1. amorphous InGaZnO4 of low density (4.75 g/cm³), O atom (of a hydroxyl; neighbours Zn at 2.21 Å (which has 4 O), In at 2.26 Å (6 O), In at 2.43 Å (6 O); H at 0.973 Å; 0.97 Å from the defect) at interstitial H (charge +1; as a hydroxyl; nearest metals Zn at 2.6 Å, In at 2.6 Å, In at 2.7 Å, Ga at 3.3 Å and Ga at 3.6 Å), 1 eV broadening, energy scale calibrated to ZnO's measured peak: r²SCAN with a full core hole (remark: such values missed their lab check; a learned potential made the glass; includes a lasting rearrangement of the glass) O K-edge XANES onset energy at σ = 0.25 Mb 533.23 eV, centroid energy of the O K-edge absorption spectrum between 528 and 548 eV 538.65 eV, X-ray absorption peak energy E_p (O K edge, 1st of 2 peaks) 535.6 eV, O K-edge absorption peak energy (2nd of 2 peaks) 544.0 eV
2. amorphous SiO2 with 4.1 OH/nm², reaction Ru(tmm)(CO)3 → Ru(tmm)(CO)2* + CO (Ru(tmm)(CO)3 = tricarbonyl(trimethylenemethane)ruthenium) at a full inhibitor layer of 1,2,4-triazole (bound by triazole + OH* → C2H2N3* + H2O; 3.4 per nm²), less one molecule per cell,, at a gas pressure of 10 Pa, in a 1.45 nm² simulation cell: transition-state theory on HSE06-D3(BJ)//r²SCAN+rVV10 (remark: not checked against measurements; one patch of a glass that a learned potential made; the slab has a lower form; with estimated vibrations) log10 of the forward rate constant from the adsorbed state (s⁻¹) at 250 °C -6.6
3. Cl-terminated Si(100)-(2×1) (one Cl per dimer atom), etch step (*Si)2(*SiCl)SiCl + MeOH(g) → (*Si)2(*SiCl)Si(OCH3) + HCl(g) (MeOH replacing Cl), 1.18 nm² surface cell: HSE06-D3(BJ)//r²SCAN+rVV10 with a ωB97M-V cluster correction (remark: not checked against measurements) adsorption energy E_ads before reaction (negative = exothermic) -0.17 eV, reaction energy from separated reactants to separated products 0.07 eV, reaction energy before product desorption (relative to isolated reactants) 0.14 eV, desorption energy of the gas-phase product -0.07 eV
4. vacuum-separated HfO2 (010) slab containing 6 cation layers and constructed from the monoclinic structure (space group P21/c), each surface carrying 1 added NH3 per 26 Å²: HSE06 on r²SCAN+rVV10 geometries (remark: not checked against measurements) specific surface energy (mean of both faces, relative to the crystal and free NH3 at 0 K) 1.02 J/m^2, ΔE vs. bulk m-phase (P21/c) and free NH3 at 0 K 280.5 meV per cation, [E(slab + n NH3) − E(bare slab) − n E(NH3)]/n -0.670 eV
5. charge-compensated wurtzite Ga0.75Sc0.25N with 2.08% of the cation sites and 2.08% of the N sites vacant, relaxed lattice parameters and positions (zero stress), one Ga35Sc12N47 SQS, no configurational averaging: r²SCAN+rVV10 effective CN of Ga 3.9, d_mean(Ga), bond length 1.950 angstrom, effective CN of Sc 3.9, d_mean(Sc), bond length 2.075 angstrom, effective CN of N 3.8, d_mean(N), bond length 1.974 angstrom
6. amorphous Al2O3 with 7.2 OH groups/nm², Cl atom (in CH3Cl2Si; bonded to Si; one of 2 alike) of reacted SiMeCl3 (split into CH3Cl2Si (on O) and Cl (with no bond to the surface)), adsorbate coverage of 0.90 per nm²: r²SCAN on r²SCAN+rVV10 geometries (remark: one small patch, and a learned potential made the glass; the surface is metastable, as it has a lower form; other products may be lower) ground-state q_Bader(Cl) -0.76 e, Bader charge on Cl in the core-hole state, including the charge of the hole 0.04 e, Bader electrons gained by the adsorbate upon core-hole creation (overestimates the charge transfer) 0.10, initial-state Cl 2p3/2 CLS range over like atoms (max − min) 0.10 eV
7. CH3N(CH2)CH3 adsorbed on Ni-terminated δ-Ni2Si(100) (axes b < a < c): r²SCAN+rVV10//rev-vdW-DF2 (remark: the same calculation in rev-vdW-DF2 missed its lab check) ΔE_f (vs. CH4(g), NH3(g), H2(g)) 2.10 eV
8. monoclinic zirconia (space group P21/c, monoclinic), C at an interstitial site, charge -1, spin 1/2, about C1 symmetry, nucleus: O with 3 Zr at 2.06 to 2.10 Å, 3.58 Å from the atom with the most spin: r²SCAN on HSE06 geometries (remark: this charge is never the stable one) C_Q(¹⁷O) -0.93 MHz, site spin magnetisation (Voronoi-cell integration) 0.020 electrons
9. the reaction CH3C(CH2)C(CH3)CH3* → dmbd* + H* on Ru(10-15), dmbd: 2,3-dimethylbutadiene: RPBE//rev-vdW-DF2 activation energy from the adsorbed reactant 0.07 eV
10. amorphous mixed oxide of indium, gallium and zinc in the atomic proportions 1:2:1, Zn atom (neighbours O at 1.91, 1.94, 1.96 and 2.15 Å; nearest metal Ga at 2.90 Å; 3.14 Å from the defect) at an O vacancy (charge +2; the missing O was bonded to 3 Ga; nearest metals Ga at 2.0 Å, Ga at 2.1 Å, Ga at 2.2 Å, Zn at 2.7 Å and Zn at 3.1 Å): r2SCAN (remark: not checked against measurements; a learned potential made the glass; without the cell's charged background, about 0.2 eV higher per unit of positive charge; with the core hole its sign may differ) initial-state chemical shift of the Zn 1s binding energy from its mean in the defect-free film -0.13 eV, initial-state Zn 1s core-level shift (CLS) from the same atom's binding energy in the pristine structure -0.47 eV
11. titanium nitride (TiN) (space group Fm-3m, cubic), nitrogen vacancy at a coherent twin boundary lying on a (111) cation plane: PBEsol on r²SCAN geometries (remark: not checked against measurements) ΔE_seg (site adjacent to the fault plane, nearest position, negative = segregation favored) -0.055 eV
12. gallium nitride (GaN), Fe–H complex (Fe_Ga–H_i), charge 0, Cs symmetry, local vibrational mode: the 2nd highest of 4, a bend or wag of H across its bond to N: RPBE at r²SCAN's lattice wave number within the harmonic approximation 869 cm^-1
13. initially bare rutile-phase TiO2(110) with O replaced by Br (2 Br per O) at an areal density of 1.7 O nm⁻², 1.15 nm² surface cell: rev-vdW-DF2//r²SCAN+rVV10 (remark: a rebuilt layer, which a real surface needn't reach; sensitive to the slab's thickness) shift of the vacuum level from the unmodified surface, relative to the potential deep in the slab 0.50 eV
14. reaction MoCp(CO)2(NO)* → Mo(cyclo[CCHCHCHCH])(CO)2(NO)* + H* on Mo(110) precovered with 11.4 H per nm², surface cell area 1.75 nm²: harmonic transition-state theory on RPBE//rev-vdW-DF2 (remark: an adsorbed state may be short-lived; the barrier may be too high, as the path starts above the reactants' lowest state; may be too fast, as any rise to the separated fragments isn't counted) lg(k_fwd/s⁻¹) at 200 °C -5.9, lg(k_fwd/s⁻¹) at 300 °C -2.5, lg(k_fwd/s⁻¹) at 400 °C -0.1
15. gaseous GaH3(py)⁺, doublet, cation of: trihydrido(pyridine)gallium: ωB97X-D3(BJ) zero-point vibrational energy 2.998 eV
16. iridium (Ir) (space group Fm-3m, cubic), Au replacing Ir at the coherent twin interface with (111) twin plane: PBEsol on r²SCAN geometries (remark: not checked against measurements) ΔE_seg (site adjacent to the fault plane, nearest position, negative = segregation favored) -0.105 eV